Na9Ga25N25 in P3m1, wavelength: 1064, thickness: 10; DFT-PBEsol; contrast of the reflectance between polarisations at 1064 nm 37 points; mean absorption of a small sphere in water from 400 to 700 nm 6.6 μm² per μm³; mean absorption of a small sphere in water from 700 to 1350 nm 29.7 μm² per μm³; mean ε2 of the transitions between bands from 800 to 2500 nm 4.3